an O vacancy near the interface of amorphous HfO2 on amorphous Al2O3, 0.5 Å into the amorphous Al2O3 from interface 2, at a site bonded to 2 Al + 1 Hf by HSE (remark: one site in one model; this method missed its lab check) -> a_iso (27Al, atom with the most spin, q = +1) 672.3 MHz
V_O near the Al2O3/4H-SiC(0001) interface, 4.8 Å into the amorphous Al2O3 from interface 1, the Si face, (0001), of 4H-SiC against Al2O3, at a site bonded to 4 Al by HSE (remark: one site in one model; this method missed its lab check) -> a_iso (27Al, atom with the most spin, q = +1) 235.8 MHz
O vacancy with added H near the amorphous Al2O3/amorphous In3GaZn2O8 interface, 0.4 Å into the amorphous Al2O3 from interface 2 by HSE (remark: one site in one model; the passivant doesn't stay bonded at the defect; this method missed its lab check) -> a_iso (27Al, atom with the most spin, q = +2) 408.1 MHz
missing O atom near the interface of an Al2O3 film on Si(001), 5.4 Å into the amorphous Al2O3 from interface 1, the upper (001) face of Si against Al2O3, at a site bonded to 4 Al by HSE (remark: one site in one model; this method missed its lab check) -> a_iso (27Al, atom with the most spin, q = +1) 320.7 MHz